DFT results

| Formula | System | Method | Remark | Result |
|---|---|---|---|---|
| (101̄0) face of GaN with one F adsorbed on each topmost Ga site and one H on each topmost N site | etch step *NH + HF(g) → F (on 1 Ga) + *NH-H (HF splitting its H-F bond), computational cell spanning 0.99 nm² in the surface plane | r2SCAN+rVV10 | the product has a lower form; charges from the smooth valence density | net Bader charge on the atoms originating from the gas, with the products adsorbed -0.19 e |
| bare monoclinic HfO2(-111) | reaction Si2H6 → SiH3* + SiH3* (dissociative adsorption), 1.31 nm² cell | r2SCAN+rVV10 | charges from the smooth valence density | net Bader charge on the gas-derived atoms with the products adsorbed 0.30 e |